Calculated properties

r²SCAN run on LuYCu4 intermetallic in Imm2, H at an interstitial site (H_{i}) finished: interstitial hydrogen binding energy = 0.13 eV, change in cell volume induced by one extra hydrogen atom = 1.3 Å3, ΔM_tot of the cell on adding one H atom = 0.00 μ_B
r²SCAN run on dysprosium nickel germanide Dy6Ni16Ge7 in Fm-3m, H at an interstitial site (H_{i}) (remark: 4f moments left out) finished: interstitial hydrogen binding energy = 1.26 eV, change in cell volume induced by one extra hydrogen atom = -1.3 Å3, ΔM_tot of the cell on adding one H atom = 0.00 μ_B
r²SCAN run on holmium nickel copper silicide HoNiCuSi2 in P4/nmm, H at an interstitial site (H_{i}) (remark: 4f moments left out) finished: interstitial hydrogen binding energy = -0.36 eV, change in cell volume induced by one extra hydrogen atom = 2.0 Å3, ΔM_tot of the cell on adding one H atom = 0.00 μ_B
r²SCAN run on LaIr3B2 in P6/mmm, interstitial H finished: interstitial hydrogen binding energy = -0.76 eV, change in cell volume induced by one extra hydrogen atom = 4.4 Å3, ΔM_tot of the cell on adding one H atom = 0.00 μ_B
r²SCAN run on Tb2PtAl6Si4 in R-3m, interstitial H (remark: 4f moments left out) finished: interstitial hydrogen binding energy = -0.63 eV, change in cell volume induced by one extra hydrogen atom = 3.0 Å3, ΔM_tot of the cell on adding one H atom = 0.00 μ_B
r²SCAN run on ErNi2As2 in I4/mmm, interstitial H (remark: 4f moments left out) finished: interstitial hydrogen binding energy = -0.67 eV, change in cell volume induced by one extra hydrogen atom = 6.3 Å3, ΔM_tot of the cell on adding one H atom = 0.00 μ_B
r²SCAN run on CaNd2Pd2 intermetallic in R-3, H at an interstitial site (H_{i}) (remark: 4f moments left out) finished: interstitial hydrogen binding energy = 0.82 eV, change in cell volume induced by one extra hydrogen atom = -3.0 Å3, ΔM_tot of the cell on adding one H atom = 0.00 μ_B
r²SCAN run on Mo3Al8 intermetallic in C2/m, H at an interstitial site (H_{i}) finished: interstitial hydrogen binding energy = -0.33 eV, change in cell volume induced by one extra hydrogen atom = 2.1 Å3, ΔM_tot of the cell on adding one H atom = 0.00 μ_B
BEEF-vdW run on Li11Ir7Pt4Ga22 in C2/m, interstitial H finished: interstitial hydrogen binding energy = -0.80 eV, change in cell volume induced by one extra hydrogen atom = 6.1 Å3, ΔM_tot of the cell on adding one H atom = 0.00 μ_B
r²SCAN run on La2SmAl6 intermetallic in P6/mmm, H at an interstitial site (H_{i}) (remark: 4f moments left out) finished: interstitial hydrogen binding energy = 0.49 eV, change in cell volume induced by one extra hydrogen atom = -1.3 Å3, ΔM_tot of the cell on adding one H atom = 0.00 μ_B
DFT-LDA run on iridium tin boride Ir6Sn5B2 in P-62m, H at an interstitial site (H_{i}) finished: interstitial hydrogen binding energy = -0.49 eV, change in cell volume induced by one extra hydrogen atom = 6.6 Å3, ΔM_tot of the cell on adding one H atom = 0.00 μ_B
r²SCAN run on rock-salt CNb, H at an interstitial site (H_{i}) finished: interstitial hydrogen binding energy = -1.65 eV, change in cell volume induced by one extra hydrogen atom = 3.7 Å3, ΔM_tot of the cell on adding one H atom = 0.00 μ_B
r²SCAN run on tetragonal davemaoite (CaO3Si), H at an interstitial site (H_{i}) finished: interstitial hydrogen binding energy = -3.44 eV, change in cell volume induced by one extra hydrogen atom = 29.9 Å3, ΔM_tot of the cell on adding one H atom = 1 μ_B
r²SCAN run on yttrium nickel germanide YNi4Ge2 in P42/mnm, H at an interstitial site (H_{i}) finished: interstitial hydrogen binding energy = 0.11 eV, change in cell volume induced by one extra hydrogen atom = 3.8 Å3, ΔM_tot of the cell on adding one H atom = 0.00 μ_B
r²SCAN run on yttrium nickel arsenide YNi4As2 in P42/mnm, H at an interstitial site (H_{i}) finished: interstitial hydrogen binding energy = 0.02 eV, change in cell volume induced by one extra hydrogen atom = 3.8 Å3, ΔM_tot of the cell on adding one H atom = 0.00 μ_B
r²SCAN run on ScWB4 in Immm, interstitial H finished: interstitial hydrogen binding energy = -1.84 eV, change in cell volume induced by one extra hydrogen atom = 2.6 Å3, ΔM_tot of the cell on adding one H atom = 0.00 μ_B
r²SCAN run on B2CGdRh2 in I4/mmm, H at an interstitial site (H_{i}) finished: interstitial hydrogen binding energy = -0.44 eV, change in cell volume induced by one extra hydrogen atom = 2.3 Å3, ΔM_tot of the cell on adding one H atom = -13.97 μ_B
BEEF-vdW run on CaTbAl4 in R-3m, interstitial H (remark: 4f moments left out) finished: interstitial hydrogen binding energy = -0.21 eV, change in cell volume induced by one extra hydrogen atom = 2.9 Å3, ΔM_tot of the cell on adding one H atom = 0.00 μ_B
r²SCAN run on Cu2GeScSi in P4/mmm, H at an interstitial site (H_{i}) finished: interstitial hydrogen binding energy = -0.96 eV, change in cell volume induced by one extra hydrogen atom = 2.5 Å3, ΔM_tot of the cell on adding one H atom = 0.00 μ_B
r²SCAN run on half-Heusler IrNbSn, H at an interstitial site (H_{i}) finished: interstitial hydrogen binding energy = -1.30 eV, change in cell volume induced by one extra hydrogen atom = 3.2 Å3, ΔM_tot of the cell on adding one H atom = 0.00 μ_B
r²SCAN run on iron aluminum telluride FeAl2Te4 in I-4, H at an interstitial site (H_{i}) finished: interstitial hydrogen binding energy = -0.66 eV, change in cell volume induced by one extra hydrogen atom = -1.8 Å3, ΔM_tot of the cell on adding one H atom = 1 μ_B
r²SCAN run on L12 InPt3 in Pm-3m, H at an interstitial site (H_{i}) finished: interstitial hydrogen binding energy = -0.18 eV, change in cell volume induced by one extra hydrogen atom = 3.5 Å3, ΔM_tot of the cell on adding one H atom = 0.00 μ_B
r²SCAN run on rhenium aluminum silicide ReAlSi in Cmcm, H at an interstitial site (H_{i}) finished: interstitial hydrogen binding energy = -1.77 eV, change in cell volume induced by one extra hydrogen atom = 3.2 Å3, ΔM_tot of the cell on adding one H atom = 0.00 μ_B
r²SCAN run on LuPt2Si2 in P4/nmm, interstitial H finished: interstitial hydrogen binding energy = -0.61 eV, change in cell volume induced by one extra hydrogen atom = 1.9 Å3, ΔM_tot of the cell on adding one H atom = 0.00 μ_B
r²SCAN run on B2CRh2Y in I4/mmm, H at an interstitial site (H_{i}) finished: interstitial hydrogen binding energy = -0.42 eV, change in cell volume induced by one extra hydrogen atom = 2.3 Å3, ΔM_tot of the cell on adding one H atom = 0.00 μ_B
GGA-PBEsol run on LaThNi4 intermetallic in P4/nmm, H at an interstitial site (H_{i}) finished: interstitial hydrogen binding energy = 0.79 eV, change in cell volume induced by one extra hydrogen atom = 7.9 Å3, ΔM_tot of the cell on adding one H atom = 0.00 μ_B
r²SCAN run on scandium iridium silicide ScIr2Si2 in I4/mmm, H at an interstitial site (H_{i}) finished: interstitial hydrogen binding energy = -0.63 eV, change in cell volume induced by one extra hydrogen atom = 1.8 Å3, ΔM_tot of the cell on adding one H atom = 0.00 μ_B
r²SCAN run on erbium manganese germanide ErMn2Ge2 in I4/mmm, H at an interstitial site (H_{i}) (remark: 4f moments left out) finished: interstitial hydrogen binding energy = -0.39 eV, change in cell volume induced by one extra hydrogen atom = 3.5 Å3, ΔM_tot of the cell on adding one H atom = 0.00 μ_B
r²SCAN run on OsIr3Al4 intermetallic in I4/mmm, H at an interstitial site (H_{i}) finished: interstitial hydrogen binding energy = -1.07 eV, change in cell volume induced by one extra hydrogen atom = 3.5 Å3, ΔM_tot of the cell on adding one H atom = 0.00 μ_B